DFT results

When the etch step *In + *OH + HCl(g) → *In-Cl + H2O(g) (HCl turning OH into H2O, with its Cl going to In) on a-InGaZnO<sub>4</sub> surface, OH coverage 6.9 nm⁻² (in-plane supercell area: 1.16 nm2) is calculated with ωB97M-V//r2SCAN+rVV10 (remark: not checked against measurements; one patch of a glass that a learned potential made; the surface is metastable, as it has a lower form), the binding energy of the reactant on the surface before reaction (negative if bound) is -0.38 eV, the E<sub>rxn</sub>, isolated reactants to isolated products is -1.07 eV, the reaction energy from the separated reactants to the adsorbed products, before desorption is -1.48 eV and the energy of the desorbed gaseous product relative to its adsorbed state is 0.40 eV.
When the reaction HF(g) → HF(surface, split or whole) on 4H-SiC(0001), with one H on each top Si atom, after adsorbing 4.1 HF per nm² (in-plane supercell area: 0.98 nm2) is calculated with RPA@PBEsol//r2SCAN+rVV10 (remark: r2SCAN+rVV10 missed its lab check on metals; a rebuilt layer, which a real surface needn't reach; on the hexagonally stacked one of this polytype's two terraces), the coverage-averaged reaction energy, 0 → this coverage is -0.90 eV.
We ran transition-state theory on HSE06-D3(BJ)//r2SCAN+rVV10 with a CCSD(T) cluster correction on the etch step (*O)3SiCl + HCl(g) → (*O)2SiCl2 + *OH (HCl breaking the Si-O back bond) on amorphous SiO<sub>2</sub> surface bearing 4.1 OH per square nanometer (Si site, reactant r(Si-O) = 1.61, 1.62, 1.64 Å and r(Si-Cl) = 2.04 Å, rupture of the 1.64 Å bond, A<sub>cell</sub> = 1.45 nm²) (remark: r2SCAN+rVV10 missed its lab check on barriers; one patch of a glass that a learned potential made; one site of one small amorphous model; the reference surface relaxed to a lower form; the surface is metastable, as it has a lower form) and found that its log10 of the forward rate per vacant site (s⁻¹) from the gas at a reactant partial pressure of 1 Torr and 25 °C is -17.6, its log10 of the forward rate per vacant site (s⁻¹) from the gas at a reactant partial pressure of 1 Torr and 250 °C is -9.2, its log10 of the forward rate per vacant site (s⁻¹) from the gas at a reactant partial pressure of 1 Torr and 600 °C is -4.6, its log10 of the elementary-step rate constant in s⁻¹ from the adsorbed state at T = 25 °C is -14.7, its log10 of the elementary-step rate constant in s⁻¹ from the adsorbed state at T = 250 °C is -3.4 and its log10 of the elementary-step rate constant in s⁻¹ from the adsorbed state at T = 600 °C is 2.6.
When tetragonal (P42/nmc) ZrO2 with Co on 6.25% of the cation sites and compensating vacancies on 3.12% of the O sites (stress-free, one quasi-random Zr30Co2O62 cell) is calculated with LDA (remark: not checked against measurements), the tr(ε<sub>∞</sub>)/3 is 5.64.
When an O atom (bonded to 3 In and 1 Ga; 2.77 Å from the defect) at an O vacancy holding two H (charge 0; as two H on metals; the missing O was bonded to 4 In; nearest metals In at 2.1 Å, In at 2.2 Å, In at 2.6 Å, In at 2.6 Å and In at 3.3 Å) in non-crystalline In–Ga–Zn oxide with [In]:[Ga]:[Zn] = 4:2:3 is calculated with LAK on r2SCAN geometries (remark: such values missed their lab check; a learned potential made the glass; the sign means little, as η is near 1), the C_Q(¹⁷O) is -1.68 MHz.
When the first transition state in the aqueous cleavage of the Si-H bond of SiH(SiH3)2-H (a cluster model of silicon) by OH⁻ (2 further explicit waters, etchant at 1 mol/L, associative path; at this point: Si-O forms) is calculated with ωB97M-V/SMD//B3LYP-D4, the Wiberg bond index (WBI) for the Si-H bond to the departing group is 0.94, the intrinsic atomic orbital (IAO) charge on the Si center is 0.29 e, the charge of the departing H atom in the intrinsic atomic orbital basis is -0.14 e and the Wiberg bond index (WBI) for the incipient Si–O bond is 0.17.
We ran LDA on antipolar orthorhombic (Pbca) Hf<sub>0.5</sub>Zr<sub>0.5</sub>O<sub>2</sub> co-doped with 12.5 cat.% Ga and 12.5 cat.% Nb (relaxed lattice parameters and positions (zero stress), one Hf<sub>12</sub>Zr<sub>12</sub>Ga<sub>4</sub>Nb<sub>4</sub>O<sub>64</sub> SQS, no configurational averaging) (remark: not checked against measurements) and found that its shortest axis of the pseudocubic unit cell is 4.917 angstrom, its b<sub>pc</sub> (a<sub>pc</sub> ≤ b<sub>pc</sub> ≤ c<sub>pc</sub>) is 4.977 angstrom and its longest edge of the pseudocubic cell is 5.145 angstrom.
When bond cleavage in (CH<sub>3</sub>)<sub>3</sub>CNH<sub>2</sub>* yielding CH<sub>3</sub>C(CH<sub>2</sub>)(CH<sub>3</sub>)NH<sub>2</sub>* and H* on the Mo/N-terminated (001) facet of β-phase Mo<sub>2</sub>N is calculated with harmonic transition-state theory on r2SCAN+rVV10//rev-vdW-DF2 (remark: the same calculation in rev-vdW-DF2 missed its lab check on barriers), the log10 of the rate constant of the forward reaction in s⁻¹ at 200 °C is 6.3, the log10 of the rate constant of the forward reaction in s⁻¹ at 300 °C is 7.3, the log10 of the rate constant of the forward reaction in s⁻¹ at 400 °C is 8.0, the base-10 logarithm of the per-site reverse rate constant in s⁻¹ at 300 °C and unit coverages is 4.6 and the common logarithm of the reaction probability per molecule striking the surface from the gas at 300 °C is 0.0.